DFT results

Within DFT-r2SCAN, palladium bismuth antimonide (Pd₁₅Bi₄Sb) (space group P4/mmm, No. 123) is found to have a CIELAB lightness of 85, a color coordinate a* of 1, a b* value of 2 and a C*_ab of 2. intermetallic Pd₄Pt₁₅Ag (space group P4/mmm, No. 123) was studied in DFT-r2SCAN, where its CIELAB lightness equals 90, its color coordinate a* equals 0.00, its b* value equals 4 and its C*_ab equals 4.